First-principles data

Compound  Theory  Remark  ΔE for moving the solute from its most stable bulk Ru site to the segregation site (negative = downhill) [eV]
N diffusing along the (11-23)[1-100] STGB of hcp Ru  PBEsol  the same calculation in r2SCAN missed its lab check  -1.59